Calculated properties

With r2SCAN+rVV10, we obtain for the cadmium–magnesium anti-site defect pair in Cd3MgSe4 (No. 215) (charge: 0) an energy to exchange two nearby atoms of -0.01 eV.
Calculations on the gallium–zirconium anti-site defect pair in Ga3Zr2 (No. 43) (charge: 0) with r2SCAN meta-GGA yield an energy to exchange two nearby atoms of 3.36 eV.